Calculated properties

| Crystal | Case | Method | Remark | ¹¹⁵In NQCC (C_Q) [MHz] | Asymmetry parameter of the nuclear quadrupole interaction |
|---|---|---|---|---|---|
| amorphous InGaZnO4 of low density (5.53 g/cm³) | In atom (with a share of the trapped electrons; neighbours O at 2.14, 2.16 and 2.18 Å; nearest metal Zn at 2.54 Å; 2.04 Å from the defect) at an O vacancy holding one H (charge -1; as H on metal; the missing O was bonded to 2 In, 1 Ga and 1 Zn; nearest metals Zn at 1.6 Å, In at 2.0 Å, In at 2.7 Å, Ga at 3.3 Å and Zn at 3.4 Å) | HSE06 on r2SCAN geometries | such values missed their lab check, which had only other elements; a learned potential made the glass; metals trap two of the electrons, and in HSE06 such forms are almost never as stable as charge +1; includes a lasting rearrangement of the glass | -506 | 0.16 |